berndtite (tin(IV) sulfide) in P$\bar{3}$m1, nanosheet, 1L
functional: PBE+D3(BJ)
electron effective mass: 0.38 m₀